{"formula": "tantalum metal (Ta)", "sg": "Im-3m", "case": "substitutional Sc, on 1 of 32 sublattice sites", "xc": "r2SCAN meta-GGA", "cell length a [Å]": 3.311, "average distance from the impurity site to the 8 nearest atoms [Å]": 2.923, "per-atom volume change ΔV/V0 [%]": 0.524}
{"formula": "PdZnF6", "sg": "R-3", "xc": "r2SCAN meta-GGA", "cell length a [Å]": 4.954, "c [Å]": 13.65, "crystal density [g cm⁻³]": 4.909, "mean nearest-neighbour (NN) spacing [Å]": 1.932, "separation of the closest pair of atoms [Å]": 1.921, "measured": "a = 4.95, c = 13.69 Å (LiSbF6 type), density = 4.9 g/cm³ (LiSbF6 type, X-ray)"}
{"formula": "Zr2La2GeO9", "sg": "C2/m", "xc": "HSE06 hybrid DFT", "cell length a [Å]": 17.59, "unit-cell edge length b [Å]": 6.144, "c [Å]": 7.845, "conventional unit cell angle β [°]": 111.0}
{"formula": "zinc orthotitanate (Zn2TiO4)", "sg": "Fd-3m", "xc": "r2SCAN meta-GGA", "cell length a [Å]": 8.433, "measured": "a = 8.45 Å (H1_1 (spinel type), diffraction)"}
{"formula": "NiCr2B2", "sg": "P4/mbm", "case": "B-site N, on 1 of 16 sublattice sites", "xc": "r2SCAN meta-GGA", "cell length a [Å]": 5.366, "c [Å]": 2.979, "mean nearest-neighbor distance dNN of the dopant site [Å]": 1.638, "per-atom volume change ΔV/V0 [%]": -0.153}
{"formula": "G-phase Al16Co7Ti6", "xc": "r2SCAN meta-GGA", "cell length a [Å]": 11.68}
{"formula": "Heusler Co2MnGe", "case": "Mn-site Cr, doped with 12.5% chromium", "xc": "GGA-PBEsol", "cell length a [Å]": 5.654, "average distance from the impurity site to the 8 nearest atoms [Å]": 2.445, "per-atom volume change ΔV/V0 [%]": 0.046}
{"formula": "SrAl12", "sg": "C2/m", "xc": "r2SCAN meta-GGA", "cell length a [Å]": 10.78, "unit-cell edge length b [Å]": 9.339, "c [Å]": 5.378}
{"formula": "monoclinic Y2O3", "sg": "C2/m", "case": "H substituting for O (site 5 of 5), 1 in 18", "xc": "HSE06 hybrid DFT", "cell length a [Å]": 13.75, "unit-cell edge length b [Å]": 3.544, "c [Å]": 8.615, "average distance from the impurity site to the 5 nearest atoms [Å]": 2.488, "per-atom volume change ΔV/V0 [%]": 0.417}
{"formula": "L10 FeNi", "sg": "P4/mmm", "case": "Fe-site Pd, doped with 25% palladium", "xc": "GGA-PBEsol", "cell length a [Å]": 2.522, "c [Å]": 3.562, "average distance from the impurity site to the 12 nearest atoms [Å]": 2.521, "per-atom volume change ΔV/V0 [%]": 5.116}
{"formula": "PtPdCaGe2", "sg": "I-4m2", "xc": "r2SCAN meta-GGA", "cell length a [Å]": 4.309, "c [Å]": 10.13}
{"formula": "AgAlSSe", "sg": "I212121", "case": "Cl substituting for Se, 1 in 8", "xc": "r2SCAN meta-GGA", "cell length a [Å]": 5.835, "unit-cell edge length b [Å]": 6.016, "c [Å]": 10.55, "average distance from the impurity site to the 4 nearest atoms [Å]": 2.986, "per-atom volume change ΔV/V0 [%]": 1.403}